[r²SCAN] monoclinic MgV2O2F6 in C2: lattice constant a = 13.35 Å, lattice constant b = 4.587 Å, lattice constant c = 4.721 Å
[r²SCAN] akimotoite (MgSiO3) in R-3, W substituting for Si, 1 in 8 (remark: doubtful: differences from other cells or methods may come from unequal k-meshes, smearings or other settings): largest spin moment on one atom = 1.053 μB
[WC] beta-LiFePO4, point defect Ga_Fe, substitution level 1/4: net spin moment of the cell = 11.03 μB, largest spin moment on one atom = 3.474 μB
[HSE] tetragonal Ti2MoFe in P4/mmm, (110) slab, t_film = 4.3 Å: computed band gap = 0.00 eV
[GAM] KCu4S3 in P4/mmm: density of states within about 0.4 eV of the Fermi level = 0.534 states/eV per atom
[r2SCAN+D3(BJ)-ATM] orthorhombic TaIrSi in Pnma, point defect V_Ir (q = 0), 24-atom supercell, elemental reference states (remark: doubtful: it includes the strain energy of another functional's geometry): defect formation energy = 3.06 eV
[GGA-PBEsol] monoclinic Au3SnP7 in P21/m, point defect Sb_P (site 3 of 4), substitution level 1/28: density of states within about 0.4 eV of the Fermi level = 0.086 states/eV per atom
[r²SCAN] HfPdGa2 in Pnma, (100) surface, 16.3 Å film: work function = 4.25 eV
[GW (G0W0 from PBEsol)] monoclinic HfZrGe2O8 in Pm, point defect Ge_Hf (q = 0), 48-atom supercell: computed widest gap near the Fermi level = 3.695 eV, computed gap between filled and empty levels = 3.695 eV
[r²SCAN] rock-salt SnSe, point defect Cu_Sn, substitution level 1/16 (remark: doubtful: the cells may differ in a second way, such as a distortion that only some of them made, so their differences needn't come from the stated change): substitution energy = 0.46 eV
[GGA-PBEsol] monoclinic MgBeSe2 in Cm, (010) slab, t_film = 9.6 Å: electron affinity = 3.37 eV
[r2SCAN+SOC] HfAuCuIn in F-43m (remark: doubtful: it includes the strain energy of another functional's geometry): energy of formation = -0.31 eV/atom